Computed values

RPBE run on single Mo adatom on fcc Co(111) finished: distance to the nearest Co atom (at the easiest hop's saddle) = 2.19 Å, height above the clean surface's outermost atom (at the easiest hop's saddle) = 1.67 Å, Bader charge (at the easiest hop's saddle) = 0.36 e, magnitude of its Hirshfeld spin moment (at the easiest hop's saddle) = 1.07 μB